Task: estimate the SevenNet-l3i5 (machine-learned potential) result for KAgO2 (C2/c, monoclinic).
Answer: E − E(Pmmm) -4.93 meV/atom